With DFT (r2SCAN), we obtain for Re3PtFe4 in Fmm2 (remark: doubtful: it includes the strain energy of another functional's geometry) an E_mix (ref. ReFe and PtFe, both Pmma) of 151.8 meV/atom.